Computed values

Within DFT-r2SCAN, Rh2As (space group Fm-3m) (remark: not checked against measurements) is found to have a λep of 0.163, a transport lambda from the Eliashberg transport spectral function, 2∫α²_trF(ω)/ω dω of 0.161 and a logarithmically averaged phonon energy ħω_log of 16.9 meV.

Within optB88-vdW//r²SCAN+rVV10, tris(acetylacetonato)ruthenium adsorbed on amorphous TiO₂ surface with an OH density of 4.1 nm⁻² (in-plane cell area 1.46 nm²) (remark: not checked against measurements; a lower, reacted state exists; one patch of a glass that a learned potential made) is found to have a molecular ΔE_ads (negative for binding) of -1.69 eV.

Within DFT-r2SCAN, Sn substituting for Al at the Σ5 (310)[001] symmetric tilt grain boundary in CsCl-type RuAl (1.18 solute atoms per nm²) is found to have a minimum Sn-Ru distance of 2.61 angstrom, a minimum Sn-Al distance of 2.69 angstrom, a Bader charge of the Sn solute of 0.10 e and a dilation normal to the GB plane relative to the clean GB of 0.09 angstrom.

Within DFT-HSE06, a substitutional tungsten impurity at the molybdenum site (W_{Mo}) in 3R-molybdenum disulfide (using elemental reference phases for the atomic chemical potentials) (remark: a hybrid suits this metal reservoir poorly; not checked against measurements) is found to have an E_form (EF at midgap) of 0.16 eV, an energetically most favorable charge state, Fermi level halfway between VBM and CBM of 0.00 e and a formation energy at the VBM for charge state 0 of 0.16 eV.